Computed values

When Pt2MnNb (I4/mmm, tetragonal) is calculated with DFT (PBEsol) (remark: not the ground state), the wavenumber of the lowest-lying optical phonon at the Brillouin zone centre (negative if imaginary) is 113.0 1/cm.

When Rb2LiIrBr6 (P-3m1) (-1.2% biaxial strain in the (11-20) plane) is calculated with r2SCAN meta-GGA, the wavenumber of the lowest-lying optical phonon at the Brillouin zone centre (negative if imaginary) is 26.35 1/cm, the mean high-frequency relative permittivity is 3.338 and the directionally averaged long-wavelength refractive index is 1.827.

When Zn3HgSeTe3 (R3m, rhombohedral) (at 3 GPa) is calculated with Stillinger-Weber (force field), the wavenumber of the lowest-lying optical phonon at the Brillouin zone centre (negative if imaginary) is 35.68 1/cm.

We ran DFT (PBEsol) on CaZn4Se5 (I-4m2) and found that its wavenumber of the lowest-lying optical phonon at the Brillouin zone centre (negative if imaginary) is 20.19 1/cm, its mean high-frequency relative permittivity is 6.720 and its directionally averaged long-wavelength refractive index is 2.592.

We ran rVV10 on C6N4 (P21/c, monoclinic) (at 2 GPa) and found that its wavenumber of the lowest-lying optical phonon at the Brillouin zone centre (negative if imaginary) is 54.90 1/cm.

When AlBN2 (Cm, monoclinic) (-0.75% biaxial strain in the (001) plane) is calculated with rev-vdW-DF2, the wavenumber of the lowest-lying optical phonon at the Brillouin zone centre (negative if imaginary) is 239.4 1/cm, the κ_l,avg (300 K) is 197.6 W/m·K and the isotropic average of the lattice thermal conductivity tensor at 300 K in the absence of isotopic disorder is 203.9 W/m·K.

We ran r2SCAN meta-GGA on AgLi4Cl5 (R3m, rhombohedral) (-2% uniaxial strain along [1-100]) and found that its wavenumber of the lowest-lying optical phonon at the Brillouin zone centre (negative if imaginary) is 18.41 1/cm, its mean high-frequency relative permittivity is 2.623 and its directionally averaged long-wavelength refractive index is 1.620.

When SnZn2SiN4 (I-4, tetragonal) (-2% biaxial strain in the (001) plane) is calculated with DFT (PBEsol), the wavenumber of the lowest-lying optical phonon at the Brillouin zone centre (negative if imaginary) is 155.0 1/cm, the mean high-frequency relative permittivity is 6.269 and the directionally averaged long-wavelength refractive index is 2.504.